Computed values

compound & system & method & remark & log10 of the reactive sticking probability at 300 °C, assuming no blocking by the layer \\
\hline
reaction Ru(acac)2(CO)2* → Ru(acac)(CO)2* + acac* on Ru(10-15) precovered with 5.9 CO per nm² & 1.69 nm² cell, acac: acetylacetonate & harmonic transition-state theory on rev-vdW-DF2 & this method missed its lab check on clean surfaces' barriers; any barrier to entering the layer is left out; DFT didn't follow the whole path; may be too fast, as any rise to the separated fragments isn't counted & 0.0 \\